{"compound": "H2 adsorbed on Ir(211) precovered with 2.2 hfac per nm²", "system": "1.82 nm² cell, hfac: hexafluoroacetylacetonate", "method": "rev-vdW-DF2", "remark": "it may split as it lands", "H–H bond length in the adsorbate [Å]": 0.76}